First-principles data

Calculations on acetic acid adsorbed on bare anatase TiO2(001) (coverage 0.78 per nm², reacted: split into C2H3O2 (on Ti) and H (on O), 1 O-H bond opened) with r²SCAN+rVV10 (remark: the real surface's reconstruction is left out; the surface is metastable, as it has a lower form; other products may be lower) yield a reactive adsorption energy from the gas (negative if exothermic) of -2.86 eV.